Computed values

- C interstitial near the polar-face interfaces of SiO$_{2}$ on 4H-SiC, model 3, 4.9 Å into the amorphous SiO$_{2}$ from interface 1, the Si face, (0001), of 4H-SiC against SiO$_{2}$, bonded to 1 O + 1 Si at charge +2, bonded to 1 O + 2 Si at charge -1: HSE06 (remark: one site in one model; a metastable level; includes a wider rearrangement of the stack; this method missed its lab check) thermodynamic transition level ε(+1/0) relative to the 4H-SiC valence band maximum 0.09 eV, E$_{CBM}$ − ε(+1/0) in 4H-SiC 3.04 eV, +1/0 trap level above the valence band edge of amorphous SiO$_{2}$ 2.75 eV, thermodynamic transition level (+1/0), energy below the conduction band minimum of amorphous SiO$_{2}$ 4.72 eV